DFT results

| Compound | Symmetry | Functional | 450 nm reflectance [%] | 550 nm reflectance [%] | 633 nm reflectance [%] | 650 nm reflectance [%] |
|---|---|---|---|---|---|---|
| tetragonal Ca$_{2}$PtIn$_{8}$ | P4/mmm | DFT-r2SCAN | 72 | 74 | 76 | 76 |
| Heusler Pd$_{2}$MnGe | Fm-3m | DFT-r2SCAN | 36 | 40 | 49 | 50 |
| Ba2Ca6Rh | Fm-3m | DFT-r2SCAN | 50 | 57 | 51 | 50 |
| hexagonal IrIn$_{6}$Sb$_{2}$ | P-62m | r2SCAN+rVV10 | 64 | 66 | 68 | 68 |
| Ca2Ir3AlSi4 | P-4m2 | DFT-r2SCAN | 40 | 55 | 65 | 66 |
| tetragonal Mg$_{4}$AgZn | I422 | DFT-r2SCAN | 82 | 83 | 87 | 88 |
| Pd2InSn | Pmmn | DFT-r2SCAN | 57 | 60 | 62 | 63 |
| hexagonal tantalum diselenide | P6$_{3}$mc | r2SCAN+rVV10 | 21 | 34 | 50 | 52 |
| hexagonal ZrZn$_{2}$ | P6/mmm | DFT-r2SCAN | 43 | 46 | 49 | 49 |
| rhombohedral Y$_{3}$Ni$_{2}$Al$_{7}$ | R-3m | DFT-r2SCAN | 54 | 53 | 52 | 51 |
| LaPtZn3 | Cmcm | DFT-r2SCAN | 53 | 61 | 64 | 63 |
| tetragonal NbPd$_{2}$Al$_{3}$ | P4/mmm | DFT-r2SCAN | 44 | 56 | 59 | 59 |
| hexagonal Fe$_{3}$SnGe$_{2}$ | P6/mmm | DFT-r2SCAN | 48 | 49 | 52 | 53 |
| tetragonal Ca$_{2}$AuGa$_{3}$Al$_{4}$ | P-4m2 | DFT-r2SCAN | 61 | 59 | 53 | 52 |
| cubic Sc$_{4}$Ru$_{7}$Ge$_{6}$ | Im-3m | DFT-r2SCAN | 51 | 53 | 52 | 53 |
| Mg5Pd3 | P-62m | DFT-r2SCAN | 60 | 59 | 65 | 65 |
| LaScPt | P4/nmm | DFT-r2SCAN | 38 | 59 | 58 | 58 |
| cubic Laves phase MgZn$_{2}$ | - | DFT-r2SCAN | 82 | 81 | 77 | 76 |
| rhombohedral Sr$_{4}$Pd$_{2}$Pt | R-3m | DFT-r2SCAN | 50 | 50 | 48 | 46 |
| Nb5Rh6Cu | Immm | DFT-r2SCAN | 59 | 59 | 61 | 62 |
| cubic AuSbS | P2$_{1}$3 | DFT-r2SCAN | 42 | 40 | 46 | 49 |
| monoclinic CsNiS | C2/m | r2SCAN+rVV10 | 25 | 22 | 12 | 13 |
| orthorhombic Pd$_{8}$GaTe$_{2}$ | Immm | DFT-r2SCAN | 49 | 59 | 59 | 59 |
| monoclinic Y$_{4}$AlSeS$_{2}$ | P2/m | DFT-r2SCAN | 37 | 40 | 45 | 46 |